Crystal  Symmetry  System  Theory  Remark  Calculated band gap [eV]  expt.
PtSnS(100)  Pca2_1  15.3 Å thin film  HSE12  -  0.64  -
TaAu2  Cmmm  -  PBEsol  -  0.00  -
V5FeC2  Pmn2_1  -  r2SCAN+rVV10  -  0.00  -
Ba5SnS6  C2/m  -  PBE0  -  3.27  -
SrPd2ZnAl  I-4m2  -  LDA  -  0.00  -
RbAu2PSe4  I222  -  PBEsol  -  0.71  -
SrCuGe2  P21/m  -  HSE06  -  0.00  -
SnSe2  R-3m  sheet, 1 layer  LDA  -  0.75  bulk SnSe2 (trigonal, P-3m1): band gap = 0.97 eV (indirect)
AgSn4Se5  I4/m  (100) surface, 9.2 Å film  HSE06  -  0.00  -
Mn2Fe2Co3(101)  I4/mmm  8.2 Å thin film  r2SCAN  -  0.00  -
Sc2ZrCo3  P4/mmm  -  PBEsol  -  0.00  -
ScFe4P2(001)  P4_2/mnm  5.3 Å thin film  r2SCAN  -  0.00  -
Rb2Au2SeTe  Amm2  (010) surface, 3.5 Å film  HSEsol  doubtful: the cells may differ in a second way, such as a distortion that only some of them made, so their differences needn't come from the stated change  2.19  -
ordered Sc2Te2.25Se0.75  Pm  -  PBEsol  -  0.00  -
LaY2Sc2(100)  P4/mbm  9.1 Å thin film  HSE06  -  0.00  -
Ga2Se2Te  I4_1md  -  WC  -  1.56  -